orthorhombic MoPt2Si3Zr3 (Amm2)
functional: DFT (PBEsol)
calculated band gap: 0.0 eV